{"compound": "cubic boron nitride", "system": "O-on-N substitution complexed with a missing N atom, defect charge of 0", "method": "DFT (r2SCAN)", "remark": "such values missed their lab check", "initial-state N 1s binding-energy shift from the perfect crystal (mean over 3 atoms 2.4 Å from the defect's centre) [eV]": 0.10, "initial-state N 1s binding-energy shift from the perfect crystal (mean over 4 atoms 2.5 Å from the defect's centre, the lower in value of 2 sorts there) [eV]": 0.15, "initial-state N 1s binding-energy shift from the perfect crystal (mean over 2 atoms 2.5 Å from the defect's centre, the higher in value of 2 sorts there) [eV]": 0.28, "initial-state N 1s binding-energy shift from the perfect crystal (mean over 2 atoms 2.7 Å from the defect's centre) [eV]": -0.13, "initial-state N 1s binding-energy shift from the perfect crystal (mean over 2 atoms 4.7 Å from the defect's centre) [eV]": -0.48}
{"compound": "alpha-gallium mononitride", "system": "P-on-Ga substitution, defect charge of +2", "method": "DFT (r2SCAN)", "remark": "such values missed their lab check", "initial-state N 1s binding-energy shift from the perfect crystal (mean over 4 atoms 1.7 Å from the defect's centre) [eV]": 1.72}
{"compound": "β-Si3N4", "space_group": "P63/m", "system": "vacancy of N next to a vacancy of Si, charge -1, on the N site with 3 Si at 1.73 Å and the N site with 3 Si at 1.73 to 1.74 Å", "method": "DFT (r2SCAN)", "remark": "such values missed their lab check", "initial-state N 1s binding-energy shift from the perfect crystal (one atom 1.8 Å from the defect's centre) [eV]": 0.64, "initial-state N 1s binding-energy shift from the perfect crystal (one atom 2.2 Å from the defect's centre) [eV]": -0.23, "initial-state N 1s binding-energy shift from the perfect crystal (one atom 2.5 Å from the defect's centre, the lower in value of 2 sorts there) [eV]": -2.83, "initial-state N 1s binding-energy shift from the perfect crystal (one atom 2.5 Å from the defect's centre, the higher in value of 2 sorts there) [eV]": 0.00, "initial-state N 1s binding-energy shift from the perfect crystal (one atom 2.6 Å from the defect's centre) [eV]": -0.11, "initial-state N 1s binding-energy shift from the perfect crystal (one atom 3.0 Å from the defect's centre) [eV]": -0.58}
{"compound": "wurtzite aluminium nitride", "space_group": "P6_3mc", "system": "N self-interstitial complexed with the N self-interstitial, defect charge of +2", "method": "DFT (r2SCAN)", "remark": "such values missed their lab check", "initial-state N 1s binding-energy shift from the perfect crystal (one atom 3.8 Å from the defect's centre, the lower in value of 2 sorts there) [eV]": 1.18, "initial-state N 1s binding-energy shift from the perfect crystal (one atom 3.8 Å from the defect's centre, the higher in value of 2 sorts there) [eV]": 1.26, "initial-state N 1s binding-energy shift from the perfect crystal (one atom 4.6 Å from the defect's centre) [eV]": 1.23}